{"formula": "Mo5Co", "sg": "Cmmm, No. 65", "xc": "DFT (PBEsol)", "ΔHf [eV atom⁻¹]": 0.1}